DFT results

Crystal, System, Method, Remark, Result
amorphous oxide with a metal composition of In:Ga:Zn = 3:1:2, "Ga atom (neighbours O at 1.83, 1.84, 1.88 and 1.96 Å; nearest metal Zn at 2.91 Å; 2.88 Å from the defect) at interstitial H (charge +1; as a hydroxyl; nearest metals In at 2.6 Å, In at 2.7 Å, Ga at 2.9 Å, In at 3.0 Å and Ga at 3.1 Å)", DFT (r2SCAN), "such values missed their lab check; a learned potential made the glass; the sign means little, as η is near 1", NQCC C_Q for Ga-71 -24.1 MHz; EFG tensor asymmetry 0.94
surface reaction CH₃CH₂OH(ads) + Cl(ads) → CH₃CH₂O(ads) + HCl(ads) on Rh(111) bearing 6.0 preadsorbed Cl per nm², 1.01 nm² cell, r²SCAN+rVV10//rev-vdW-DF2, not checked against measurements; the slab's lower magnetic state isn't used, reaction energy with each species adsorbed separately 1.10 eV